the reaction (CH3)2NNH2* → CH3N(CH2)NH2* + H* on Mo(110) precovered with 2.3 (Cp) per nm², 1.75 nm² cell by harmonic transition-state theory on RPBE//rev-vdW-DF2 (remark: any barrier to entering the layer is left out; may be too fast, as any rise to the separated fragments isn't counted) => log10(reaction probability per collision from the gas) at 300 °C, site blocking by the layer ignored -14.9
encounter complex for gas-phase formation of Ir(N(CH₃)₂)Cl₂ and SiH₃Cl from IrCl₃ and SiH₃N(CH₃)₂ by ligand exchange, triplet state by PBE0-D3(BJ)//ωB97X-D3(BJ) (remark: not checked against measurements; strong spin-orbit coupling is left out) => enthalpy minus the summed enthalpies of the isolated reactants, all at 298 K -173.8 kJ/mol
α-aluminum(III) oxide [R-3c], tungsten interstitial (W<sub>i</sub>), spin magnetic moments of 1 and 2 μB in charge states +3 and +2, respectively, metastable in charge state +3 by DD-r²SCAN (remark: one charge is never the lowest (negative U); the same atoms are lower as another defect; from an extrapolated curve; such barriers missed their lab check, and real ones can be far lower) => classical barrier for hole capture at charge state +2 (configuration-coordinate diagram) 1.89 eV
isolated Re adatom on Pt(111) by transition-state theory on PBEsol with r²SCAN+rVV10's prefactor (remark: the same calculation in r2SCAN+rVV10 missed its lab check on barriers; the prefactor is assumed, and may be tenfold off) => Γ<sub>ex</sub> per path for adatom exchange with a surface atom at 25 °C 1.5e-05 s⁻¹, Γ<sub>ex</sub> per path for adatom exchange with a surface atom at 100 °C 0.050 s⁻¹, Γ<sub>ex</sub> per path for adatom exchange with a surface atom at 250 °C 520 s⁻¹, Γ<sub>ex</sub> per path for adatom exchange with a surface atom at 400 °C 89000 s⁻¹
SiO<sub>2</sub>/strained-Si<sub>0.75</sub>Ge<sub>0.25</sub>(001) (in-plane lattice constant of Si), Ge atom (bonded to 3 Si at 2.38 to 2.41 Å and 1 Ge at 2.43 Å; 4.8 Å from the defect's centre; 6.2 Å into the Si0.75Ge0.25 from the interface) at interstitial H (charge -1; 8.7 Å into the Si0.75Ge0.25 from the interface) in a stack by HSE06 (remark: one small model of the interface; the alloy is an ordered stand-in) => IAO partial charge on Ge in the ground state -0.10 e
Sb-doped α-Ga<sub>2</sub>O<sub>3</sub> (space group R-3c), 1.56% Sb on the Ga sublattice, 6.5×10²⁰ cm⁻³, neutral dopants arranged periodically, cell fixed to the undoped r2SCAN cell by r2SCAN (remark: not checked against measurements) => direction-averaged linear strain of the lattice at zero stress 0.250 %, c-axis lattice strain upon cell relaxation 0.073 %, relative linear expansion perpendicular to c expected on cell optimization 0.338 %, fractional lattice constant change divided by dopant number density 3.86 Å3, calculated band gap change due to dopant-induced lattice strain alone -0.087 eV
unmodified TiN (100) surface, ordered monolayer of the alkyne C8H6 (R-C≡CH → RCC* + ½ H2, R = phenyl), 3.2 molecules/nm², 2 per cell by r²SCAN+rVV10 on rev-vdW-DF2 geometries (remark: this kind of calculation missed its lab check; such changes were mostly too negative) => change in work function after coating (Δφ) 1.10 eV
clean MgO(100) slab, C atom (bonded to 3 H and N; one of 8 alike) of intact adsorbed Sn(NMe2)4, coverage 0.71 × 10¹⁴ cm⁻² by r²SCAN ΔSCF on r²SCAN+rVV10 geometries (remark: its lab check passed, but had no case like this) => BE(C 1s) relative to E<sub>vac</sub> of the surface prior to adsorption (single-line experimental calibration) 290.18 eV